When ZnSmPO (space group R3̄m, No. 166) is calculated with HSE06 (remark: 4f levels left out), the theoretical band gap is 2.03 eV.
When PtNbSi (space group Pnma, No. 62) is calculated with r2SCAN, the density is 11.52 g cm⁻³, the ΔE vs. competing phases is -108 meV atom⁻¹, the cohesive energy is 6.46 eV/atom and the N(EF) is 0.49 per eV per atom.
When Gd3Si2O8Br (space group Ima2) is calculated with r2SCAN, the flatness of the Wulff construction is 1.07, the Wulff area fraction of the main facet family is 34 % and the average surface energy γ_avg of the Wulff particle is 1.03 J m⁻².
When TbAsO4 (space group I41/amd) is calculated with r²SCAN+rVV10, the formation energy from the elements is -2.69 eV/atom.
When Ti₃CaBa₂O₉ (space group P4/mmm, No. 123) is calculated with HSE06, the theoretical smallest direct band-gap energy Eg,dir is 3.50 eV and the bandgap calculated with spin–orbit coupling (SOC) is 3.25 eV.
When Zr₂HfYN₄ (space group R3m, No. 160) is calculated with r2SCAN, the modulus of rigidity is 156 GPa and the elastic modulus (E) is 386 GPa.
When Zr3GeO8 (space group I-42m) is calculated with HSE06, the theoretical band gap is 5.73 eV.
When MoCo (space group R-3m) is calculated with r2SCAN, the cell volume per atom is 13.0 Å3/atom.
When β-NaFeO2-type ZnGeN₂ is calculated with r²SCAN+rVV10, the formation energy from the elements is -0.38 eV/atom.
We ran r²SCAN+rVV10 on the (1110) facet of Zn₄CdSe₅ (space group I4̄m2, No. 119) and found that its electron affinity Eea calculated with a semilocal XC functional is 4.25 eV and its ionization energy (IE) calculated with a semilocal XC functional is 5.90 eV.
We ran r²SCAN+rVV10 on rock-salt ScSe (space group Fm-3m) and found that its total magnetic moment per atom is 0.00 μ_B/atom.
We ran HSE06+D3 on InHg₂AgTe₄ (space group I4̄2m, No. 121) and found that its theoretical band gap is 0.58 eV.